Computed values

Ba2AlSbS5 in Pnma was studied in r2SCAN+rVV10, where its formation energy equals -1.66 eV/atom.
orthorhombic CdZn$_{2}$O$_{3}$ in #44 (gap: own, wavelength: 1390, thickness: 500) was studied in r2SCAN+rVV10 with independent particles and r2SCAN+rVV10's gap, at long wavelengths, where its long-wave refractive index by independent particles equals 2.42 and its long-wave birefringence by independent particles equals 0.037.
Cd2OTe in I-42d was studied in the relaxation of a second structure type (r2SCAN+rVV10), where its calculated change of the functional's gap to the α-NaFeO2-type form equals -0.06 eV and its change of volume to the α-NaFeO2-type form equals -16.7 %.
Within DFT (PBEsol), a (111)-oriented surface of cubic LiPtAl$_{2}$ in #225 is found to have a work function of 3.38 eV.
tetragonal CoNi$_{4}$ in #139 was studied in r2SCAN meta-GGA, where its largest atomic moment equals 2.00 μB, its magnetisation equals 1.07 T, its size of the spin polarisation at Fermi level equals 73 % and its lead of parallel spins over the best other order equals 39 meV per magnetic atom. Experimentally, Ni0.8Co0.2 (alloy, fcc, Fm-3m) has a saturation magnetisation of 0.91 T.
monoclinic ZrWO$_{4}$ in #13 was studied in r2SCAN meta-GGA, where its magnetic moment equals 0.00 μB/atom.
trigonal Ti$_{6}$O$_{2}$N in #162 was studied in r2SCAN meta-GGA, where its bulk modulus equals 204 GPa.
Within diffusion Monte Carlo on cohesion (with LDA's fixed nodes), monoclinic Mg$_{7}$Al$_{22}$O$_{40}$ in #8 is found to have a cohesive energy by diffusion Monte Carlo of 6.13 eV per atom.
Within r2SCAN meta-GGA, the (11-2) surface of Ni5Ir in C2/m is found to have a work function of 5.04 eV.
Within r2SCAN meta-GGA, rhombohedral TaFe in #166 is found to have a formation energy of -0.09 eV/atom.
Within r2SCAN meta-GGA, hexagonal Ca$_{2}$Co$_{2}$Cl in #194 (remark: the magnetic order is undecided) is found to have a magnetic moment of 0.00 μB/atom.
monoclinic Na$_{2}$Pb$_{3}$S$_{4}$ in #15 was studied in HSE06 hybrid DFT, where its calculated band gap equals 2.05 eV.
Within r2SCAN+rVV10, BiGaO3 in Pcca is found to have a shear modulus of 45 GPa and a Young's modulus of 117 GPa.
BaZnOSe in P63mc was studied in AMSET (on r2SCAN's bands), where its mobility of electrons in the cell equals 90.7 cm²/(V s) and its mobility of holes in the cell equals 13.7 cm²/(V s).
GeSiO4 in I-4 was studied in r2SCAN meta-GGA, where its density equals 2.98 g/cm³, its energy above competing phases equals 50 meV/atom and its cohesive energy equals 5.69 eV/atom.
The (111) surface of Th3B2N3 in Cmmm was studied in r2SCAN+rVV10, where its work function equals 2.31 eV.
Within r2SCAN meta-GGA, PtIn2 in Fm-3m is found to have a formation energy of -0.61 eV/atom.
Within HSE06 hybrid DFT, GaAlTe3 in Cc is found to have a calculated band gap of 1.40 eV.
wurtzite-derived Zn$_{3}$MoN$_{4}$ was studied in the RPA on the bulk modulus (on r2SCAN's orbitals), where its bulk modulus by the RPA equals 154 GPa.
Within r2SCAN+rVV10, tetragonal AgZn$_{2}$InTe$_{4}$ in #82 is found to have a formation energy of -0.42 eV/atom.
LaTh3N4 in Cmmm was studied in r2SCAN+rVV10, where its density equals 10.62 g/cm³, its energy above competing phases equals 6 meV/atom, its cohesive energy equals 7.09 eV/atom and its states at Fermi level equals 0.37 per eV per atom.
Within r2SCAN+rVV10, orthorhombic BaZrTe$_{3}$ in #62 is found to have a bulk modulus of 38 GPa.
orthorhombic ordered MgTe$_{0.2}$Se$_{0.8}$ in #71 was studied in r2SCAN meta-GGA, where its volume equals 21.7 Å³/atom.
Within r2SCAN meta-GGA, h-YInO$_{3}$ is found to have a density of 5.96 g/cm³, an energy above competing phases of 4 meV/atom and a cohesive energy of 5.85 eV/atom.